According to DD-PBE0 on HSE06 geometries, a gallium–tin defect pair (Ga_{Si}–Sn_{Si}) in diamond cubic Si (Fd-3m) (charge 0, spin 1/2, about C3v symmetry, nucleus: Si with 3 Si at 2.34 to 2.35 Å and 1 Sn at 2.53 Å, 2.53 Å from the atom with the most spin, mean of 3 alike) (remark: probably depends on the cell's size) has a spin density integrated over the atom's Voronoi cell of 0.024 electrons.
According to DD-PBE0 on HSE06 geometries, Mg on Si's site next to a vacancy of N in beta-Si3N4 (P63/m) (charge 0, spin 1/2, on the N site with 3 Si at a mean 1.73 Å, about Cs symmetry, nucleus: Si with 3 N at 1.69 Å, with the most spin) (remark: this charge is never the stable one) has a spin density integrated over the atom's Voronoi cell of 0.263 electrons.
At the HSE06 level, an oxygen–hydrogen defect pair (O_{C}–H_{i}) in 4H-SiC (P63mc) (4H polytype, charge 0, spin 1/2, on the quasi-cubic site of C, about C1 symmetry, nucleus: Si with 1 H at 1.74 Å and 3 C at 1.86 to 1.89 Å, with the most spin) (remark: this charge is never the stable one) shows a spin density integrated over the atom's Voronoi cell of 0.304 electrons, a s contribution to the site's PAW-sphere spin magnetisation of 0.049 electrons, a l = 1 component of the spin population in the atom's PAW sphere of 0.149 electrons and a d-orbital spin population in the atom's PAW sphere of -0.001 electrons.
According to r2SCAN on HSE06 geometries, the copper interstitial in α-quartz SiO2 (charge +2, spin 1/2, about C1 symmetry, nucleus: O with 2 Si at 1.65 to 1.67 Å and 1 Cu at 2.23 Å, 2.23 Å from the atom with the most spin) has a spin density integrated over the atom's Voronoi cell of 0.048 electrons.
According to HSE06, a nitrogen–fluorine defect pair (N_{O}–F_{i}) in m-HfO2 (charge -1, spin 1/2, on the O site with 3 Hf at a mean 2.08 Å, about C1 symmetry, nucleus: Hf with 7 O at 2.04 to 2.25 Å, 4.37 Å from the atom with the most spin) (remark: this charge is never the stable one) has a spin density integrated over the atom's Voronoi cell of 0.004 electrons, a l = 1 component of the spin population in the atom's PAW sphere of 0.001 electrons and a d-orbital spin population in the atom's PAW sphere of 0.003 electrons.